Computed values

Crystal	Space group	System	Method	Remark	Result
magnesium zinc oxide MgZnO2	Pna2_1	-	MACE-MPA-0 (machine-learned potential)	-	relative energy E_rel (reference: Pm ordering) -2.167 meV/atom
lanthanum cobalt germanide La2Co2Ge	R-3m	-	PBEsol	-	V/N 24 A^3/atom
IrBr2I2	Cmmm	-	r²SCAN+D3(BJ)	-	mean density of states in a window of roughly ±0.2 eV centred on EF 0.953 states/eV per atom
cesium lanthanum sulfide CsLaS2	R-3m	-	HSE06@PBE	-	computed direct band gap 3.597 eV
NiPbH6	R-3m	+2.4% biaxial strain in the (10-10) plane, other dimensions held	LDA	-	computed band gap 2.2 eV
lanthanum palladium antimonide La2PdSb2	P6_3/mmc	P = 1.5 GPa	r2SCAN	-	V/N 29 A^3/atom
barium calcium sulfide Ba2CaS3	P-3m1	lattice fixed to that of Ba2SrS3	HSE06	-	computed direct band gap 3.537 eV
sodium iridium fluoride Na2IrF6	P-31m	under biaxial strain of +1% in the (0001) plane	r²SCAN+rVV10	-	magnetic moment 0.1 μB/atom
Pb2Cr3As2O2	I-4m2	-	PBEsol	-	mean density of states in a window of roughly ±0.2 eV centred on EF 0.626 states/eV per atom; spin polarization near the Fermi level 55.99 %; largest atomic spin magnetic moment 2.697 μB
PbS	Cmcm	at 4 GPa	r²SCAN+rVV10	-	optical transition energy (median) 3.496 eV
WOBr2I2	P-1	P-1 configuration, 71% heteroatomic pairs	LDA	-	computed band gap 0.3 eV
beryllium copper sulfide BeCu4S5	R3m	-	HSE06	-	computed band gap 0.0 eV
Pt-Zn-Al compound Pt2ZnAl2	P-3m1	P = 8 GPa	PBEsol	-	V/N 15 A^3/atom
pyrochlore Ru2Y2O7	-	-	mTASK	-	magnetic moment 0.4 μB/atom
W-Pd-Pt compound WPd2Pt	I4/mmm	under biaxial strain of +4.5% in the (001) plane	r2SCAN	-	V/N 16 A^3/atom
FeS6F2	P-1	AFM, alternating (100) planes	rev-vdW-DF2	-	V/N 19 A^3/atom
tetragonal CHN	I4mm	P = 0.5 GPa	LDA	-	computed direct band gap 5.871 eV
Sc-Co-Cu compound Sc4CoCu3	P4/mmm	-	PBEsol	-	magnetic moment 0.0 μB/atom
CrKCs2BrCl5	I4mm	-	r2SCAN	doubtful	harmonic mean of the directional hole effective masses 5.565 m0
Bi2Ge2O7	Fd-3m	+1.2% [001] uniaxial strain	r2SCAN	-	CBM effective mass 0.55 m0
cadmium tin selenide Cd4SnSe5	I4/mmm	uniaxial ε_[110] = +1.5%, ε⊥ = 0	BEEF-vdW	-	mean density of states in a window of roughly ±0.2 eV centred on EF 0.153 states/eV per atom; strain energy per atom 1.164 meV/atom; uniaxial tensile stress (negative in compression) 1.234 GPa
W4CrNbCN5	Pm	-	HSEsol	-	computed band gap 0.0 eV
magnesium vanadium bromide MgVBr6	R-3	under biaxial strain of -3% in the (0001) plane	r2SCAN	-	magnetic moment 0.1 μB/atom
MoMn2Ga	Fm-3m	-	r2SCAN	doubtful	magnetic moment 1.4 μB/atom